Within r²SCAN, α-Nb2C [Pnma] (r2SCAN-optimized geometry with lattice parameters b < c < a) is found to have a Sharvin conductance per unit area through the (111) plane of 0.192 ×10¹⁵ S/m².
Within ωB97M-V//ωB97X-D3(BJ), the gas-phase dissociation GaMe2(iPr) → GaMe2 + iPr (remark: not checked against measurements) is found to have a bond dissociation energy (BDE) at 0 K of 2.81 eV.
Within PBE0-D3(BJ), the gas-phase reaction Ir(hfac)3 → Ir(hfac)2 + hfac (hfac: hexafluoroacetylacetonato) (remark: not checked against measurements) is found to have a BDE_298 of 330.7 kJ mol⁻¹ and an entropy change of the reaction at 298 K and 1 bar of 245 J/(mol K).
Within r2SCAN with semicore states, an O atom (bonded to 1 In and 2 Ga at 1.85 to 2.06 Å) in non-crystalline InGaZnO4 (defect-free, melt-quenched sample 4) (remark: such values missed their lab check; a learned potential made the glass) is found to have a ¹⁷O NMR quadrupolar coupling parameter C_Q of 2.81 MHz.
Within HSE06 on r2SCAN geometries, an In atom (neighbours O at 2.07, 2.12, 2.17, 2.19 and 2.20 Å; nearest metal In at 3.19 Å; 3.43 Å from the defect) at an O vacancy (charge +1; the missing O was bonded to 4 In; nearest metals In at 2.0 Å, In at 2.2 Å, In at 2.3 Å, In at 2.7 Å and In at 3.4 Å) in non-crystalline In2O3 (remark: a learned potential made the glass; it may ionize in a larger cell; this form is never the stable one in HSE06) is found to have a Ns↑ − Ns↓ in the atom's PAW sphere of 0.005 electrons, a p-orbital spin population in the atom's PAW sphere of 0.000 electrons and a d-orbital spin population in the atom's PAW sphere of 0.000 electrons.
An O atom (bonded to 1 In, 1 Ga and 1 Zn; to 1 In, 2 Ga and 1 Zn without the defect; 2.80 Å from the defect) at interstitial H (charge -1; as H on metal; nearest metals Ga at 1.9 Å, In at 2.0 Å, Zn at 2.5 Å, In at 3.0 Å and In at 3.1 Å) in amorphous In-Ga-Zn-O (In:Ga:Zn = 2:1:1) was studied in r²SCAN (remark: not checked against measurements; a learned potential made the glass; usually not the lowest form at this charge; without the cell's charged background, about 0.2 eV higher per unit of positive charge; with the core hole its sign may differ), where its initial-state O 1s core-level shift (CLS) from the mean O binding energy in the defect-free film equals -0.01 eV and its O 1s binding energy shift in the initial-state approximation, relative to the same atom without the defect equals -0.41 eV.
Within ωB97M-V/SMD//B3LYP-D4 with 12 explicit outer waters, [ZrCl(H2O)7]3+ + Cl- = [ZrCl2(H2O)6]2+ + H2O (aqueous) (remark: this method missed its lab check; the method's mean absolute error on like measurements is 1.8 log units) is found to have a log10 K_assoc at T = 25 °C of -5.6 and a standard Gibbs energy of reaction (ΔrG°) at 25 °C of 32.2 kJ mol⁻¹.
a single aluminum atom substituted into the molybdenum lattice 2.1 Å beneath the (110) face was studied in BEEF-vdW on rescaled rev-vdW-DF2 geometries (remark: the same calculation in rev-vdW-DF2 missed its lab check on pure metals), where its substitution energy of Al for Mo relative to bulk Al and bulk Mo equals -0.46 eV and its E_seg (vs. equivalent site 4.4 Å deep, negative when this site is preferred) equals 0.13 eV.
An O atom (bonded to 3 Ga; 3.77 Å from the defect) at interstitial H (charge -1; as a hydroxyl; nearest metals Ga at 2.5 Å, Ga at 2.5 Å, Zn at 2.6 Å, Zn at 2.7 Å and Ga at 3.1 Å) in Ga-Zn-O in the amorphous phase (Ga:Zn at. ratio 2:1) was studied in HSE06 on r2SCAN geometries (remark: such values missed their lab check; a learned potential made the glass; metals trap two of the electrons, and in HSE06 such forms are almost never as stable as charge +1; includes a lasting rearrangement of the glass), where its ¹⁷O NMR quadrupolar coupling parameter C_Q equals 6.96 MHz.
Within r²SCAN, InGaZnO4 (space group R3m) with 6.25% Ti substitution on the Ga sublattice (7.7×10²⁰ cm⁻³) (ordered uncharged dopants in a crystal with separate gallium and zinc layers, r2SCAN-optimized lattice of the undoped material, spin-orbit effects ignored) (remark: not checked against measurements) is found to have a VBM shift upon doping, with host-core alignment of -0.034 eV, a fraction of spectral weight preserved at the valence band edge of 96 %, a Ti character at the top of the valence band of 0.2 %, a ΔEC on doping (host-core aligned) of 0.039 eV, a band-unfolding weight of the CBM state of 98 % and a titanium character of the conduction band edge of 0.4 %.
Within CCSD(T)//ωB97X-D3(BJ), the gas-phase electron-impact dissociative ionization e + SiOCl → SiCl⁺ + O + 2e (remark: not checked against measurements) is found to have a thermodynamic threshold energy at 0 K of 12.86 eV.
Within rev-vdW-DF2//r2SCAN+rVV10, the ligand transfer F* + Hhfac → hfac* + HF, which hands hfac to a top In atom (originally bonded to 6 F) on (01-12) InF3 surface (in-plane supercell area: 1.17 nm2) (remark: r2SCAN+rVV10 missed its lab check on barriers) is found to have an intrinsic activation energy (relative to the adsorbed reactant) of 0.53 eV, a transition state energy with respect to the separated reactants of -0.19 eV and an activation energy of the reverse reaction, measured from the adsorbed products of 0.28 eV.
Within r²SCAN, interstitial O in amorphous In-Zn oxide (In:Zn = 2:1) (mean over sites, Fermi level at the conduction band minimum, against ½O2) (remark: a learned potential made the glass; not checked against measurements, and a related check on crystals missed) is found to have a defect formation energy E^f[X^q] for q = 0 of 0.61 eV and a defect formation energy E^f[X^q] for q = -2 of -0.27 eV.
the F-43m GaAs host with tin incorporated at 1.56% of the gallium lattice positions (3.4×10²⁰ cm⁻³) (without spin-orbit coupling, periodic arrangement of neutral dopant atoms, undoped bulk r2SCAN cell dimensions) was studied in TASK on r2SCAN geometries (remark: the same calculation in HSE06 missed its lab check; the sampled k-points may miss some valleys), where its absorption-edge upshift ΔE (undoped host + jellium, same electron concentration n) equals 0.584 eV, its optical mass m_opt with the donors replaced by host atoms and jellium at the same free-electron count equals 0.188 m₀ and its unscreened ωp of the jellium-compensated pristine host at equal electron concentration equals 1.59 eV.
Within B2GP-PLYP-D3(BJ)//ωB97X-D3(BJ), the gas-phase dissociation MgH(OMe) → MgH + OCH3 (remark: not checked against measurements) is found to have a bond dissociation energy (BDE) at 0 K of 4.17 eV.
Within transition-state theory on HSE06-D3(BJ)//r2SCAN+rVV10, the reaction O-H* + Hf(NO3)4 → O-Hf(NO3)3* + HNO3 on non-crystalline TiO2 with 4.1 surface OH groups per square nanometer (1.46 nm² periodic slab, gas held at 10 Pa) (remark: not checked against measurements; one patch of a glass that a learned potential made) is found to have an Ea,des of the gaseous product at 250 °C (Arrhenius) of 0.74 eV and a log10 of the rate coefficient for desorption of the gaseous product in s⁻¹ at 250 °C of 11.1.
The reaction O-H* + MoCl5 → O-MoCl4* + HCl at a full inhibitor layer of 2,2,6,6-tetramethyl-3,5-heptanedione (enol) (bound by Hthd + OH* → C11H19O2* + H2O; 1.4 per nm²) on non-crystalline SiO2 with 4.1 surface OH groups per square nanometer (1.45 nm² periodic slab, gas held at 10 Pa) was studied in transition-state theory on optB88-vdW//r2SCAN+rVV10 (remark: not checked against measurements; one patch of a glass that a learned potential made; the reference layer relaxed to a lower form; the slab has a lower form; with estimated vibrations), where its log10(net TOF / s⁻¹) at 250 °C, without competing reactions equals -4.1, its log10(net TOF / s⁻¹) at 400 °C, without competing reactions equals -3.6 and its log10(net TOF / s⁻¹) at 550 °C, without competing reactions equals -3.2.
Within optB88-vdW//rev-vdW-DF2, the reaction CH* → C* + H* on Rh(111) (remark: the same calculation in rev-vdW-DF2 missed its lab check) is found to have a forward barrier Ea,fwd, referenced to the adsorbed reactant of 1.09 eV.
Within a collision-limit estimate on ωB97M(2)//PBE0-D3(BJ), the gas-phase reaction P(NHMe)3 → P(NHMe)2 + NHMe (remark: not checked against measurements) is found to have a maximum possible log10 k∞ at 200 °C, k∞ in s⁻¹ of -16.4, a maximum possible log10 k∞ at 300 °C, k∞ in s⁻¹ of -10.1 and a maximum possible log10 k∞ at 400 °C, k∞ in s⁻¹ of -5.7.
Within r2SCAN+rVV10, an unsupported 8-cation-layer ZrO2 (-101) slab cleaved from the monoclinic P21/c phase (NH-for-O exchange at a coverage of 3 per 35 Å² on each surface) (remark: not checked against measurements) is found to have an in-plane cation–anion polar displacement magnitude δ∥ at the film center of 0.054 Å and a magnitude of the out-of-plane cation–anion polar displacement at the film center of 0.000 Å.
Within RPBE, Al on a lattice site in fcc Pt (remark: the same calculation in PBEsol missed its lab check) is found to have a defect relaxation volume of -2.0 Å³, a strain derivative of the formation energy under tensile biaxial strain in the (111) plane of 22 meV/% and a dE_f/dε (uniaxial stress ∥ [100], tensile ε > 0) of 5 meV/%.
Within ωB97M-V/SMD//B3LYP-D4 with no outer waters, [Sb(OH)3] dissolved in water (TPY-3 geometry, singlet spin state) is found to have a HOMO energy of -9.893 eV, an E(LUMO) (may correspond to a diffuse state) of 0.822 eV, an implicit solvation energy of -112.7 kJ mol⁻¹ and a dipole moment of 8.41 D.
the Ti + Fe system (two neutral atoms in free space) (lowest state found, referenced to the free atoms) was studied in scalar-relativistic CCSD(T) (remark: not checked against measurements), where its potential energy of interaction with the atoms 0.25 Å apart equals 6536.0 eV, its potential energy of interaction with the atoms 0.3 Å apart equals 4181.1 eV, its potential energy of interaction with the atoms 0.35 Å apart equals 2804.0 eV, its potential energy of interaction with the atoms 0.4 Å apart equals 1969.9 eV, its potential energy of interaction with the atoms 0.45 Å apart equals 1437.5 eV and its potential energy of interaction with the atoms 0.5 Å apart equals 1048.8 eV.
A Cl atom (bonded to Ti, and to Ru of the surface; one of 2 alike) of intact adsorbed TiCl4 on clean Ru(0001) (surface coverage 0.99 nm⁻²) was studied in r2SCAN+rVV10, where its bond length d(Cl-Ti) equals 2.40 Å, its distance from adsorbate Cl to the bonded surface Ru atom equals 2.51 Å and its height z (z = 0 at the top heavy atom of the adsorbate-free surface) equals 2.5 Å.
Within B3LYP-D4/C-PCM with no outer waters, [Pb(NO3)2(H2O)2] dissolved in water (roughly pentagonal pyramidal, singlet, ligand bound by 4 O; ligand, in any protonation state: nitrate) (remark: a structure keeps a stray imaginary mode) is found to have a shortest lead–ligand oxygen bond distance of 2.507 Å, a longest bond length from Pb to the ligand's O of 2.815 Å, a shortest lead–water bond length of 2.531 Å and a length of the longest lead–water bond of 2.612 Å.
Within transition-state theory on HSE06-D3(BJ)//r2SCAN+rVV10, the reaction OctPO3H2 → C8H18O3P* + H* (by O-H scission; OctPO3H2 = octylphosphonic acid) on amorphous Al2O3 with 7.2 OH per nm² (2.22 nm² cell, gas at 10 Pa) (remark: r2SCAN+rVV10 missed its lab check on sticking probabilities; includes a surface proton's move; one patch of a glass that a learned potential made; other bonds change too; the product can fall back, so it assumes a further step that takes 1 s; the slab has a lower form) is found to have a log10(net TOF / s⁻¹) at 150 °C, without competing reactions of -1.9, a log10(net TOF / s⁻¹) at 250 °C, without competing reactions of -1.4, a log10(net TOF / s⁻¹) at 350 °C, without competing reactions of -1.0 and a log10(net TOF / s⁻¹) at 450 °C, without competing reactions of -0.8.
wz-AlN with a cation-site Gd concentration of 16.7% ((0001)-oriented film at -1% epitaxial strain, biaxial, one Al40Gd8N48 special quasirandom structure, uniform switching through the hexagonal layered (h-BN-type) phase) was studied in r2SCAN+rVV10 (remark: 4f levels left out), where its volume per cation at the transition state equals 21.54 Å³, its c/a at the transition state equals 1.525 and its calculated band gap Eg (at the transition state) equals 2.70 eV.
the gas-phase reaction Hf(nPr)(NMe2)3 → HfH(NMe2)3 + propene was studied in r2SCAN-D4//PBE0-D3(BJ) (remark: not checked against measurements), where its single-step barrier height in enthalpy at 298 K equals 127.4 kJ mol⁻¹.
diffusion of the Sc vacancy along the Σ11 (113)[1-10] symmetric tilt grain boundary in L12 Al3Sc was studied in PBEsol (remark: not checked against measurements), where its migration energy along [1-10] equals 2.66 eV, its migration energy along [33-2] equals 4.46 eV, its migration barrier along the easiest direction, referenced to bulk equals -0.86 eV and its migration barrier in the easiest direction minus the bulk's, plus the segregation energy equals -1.42 eV.
Within transition-state theory on r2SCAN+rVV10, the reaction Si-N + NH3 → Si-NH2 + H-N of one molecule with one Si-N bond in amorphous SiBCN (hydrogen content 8 at.%, cell composition Si28B24N54C8H10) (at one Si–N bond (1.71 Å) chosen for its low-lying transition state, where the attacked Si has 2 N and 1 C neighbors and the leaving N has 3 Si, at 112° and 114° to the bond) (remark: not checked against measurements; the glass is a bond-switching model; this glass's gap and easiest reactions may be those of defects; the attacked bond doesn't fully break; no tunnelling or back reaction) is found to have a log10 of the rate constant in s⁻¹ from the pre-reaction complex at 400 °C of 3.1, a log10 of the rate in s⁻¹, normalized per bond, at the equilibrium gas loading for 1 bar and 400 °C of 3.1, a log10 of the rate constant in s⁻¹ from the pre-reaction complex at 900 °C of 7.6 and a log10 of the rate in s⁻¹, normalized per bond, at the equilibrium gas loading for 1 bar and 900 °C of 6.4.
the gas-phase silylation NbCl5 + SiH2Cl2 → Nb(SiHCl2)Cl4 + HCl was studied in ωB97X-D3(BJ), where its length of the first reactant's niobium–chlorine bond undergoing reaction equals 2.30 Å, its Nb–Cl Mayer bond order in the first reactant (reacting bond) equals 1.13, its Hirshfeld partial charge on the Nb atom of the first reactant equals 0.74 e, its d(H–Si) of the reacting bond in the second reactant equals 1.47 Å and its Mayer bond order (MBO) of the reactive H–Si bond in the second reactant equals 0.94.
Within CCSD(T)//ωB97X-D3(BJ), the gas-phase ligand exchange Cu(Me-amd) + AlH3 → CuH + AlH2(Me-amd) (Me-amd: N,N'-dimethylacetamidinate) (remark: not checked against measurements) is found to have a 298 K reaction enthalpy of -138.8 kJ mol⁻¹.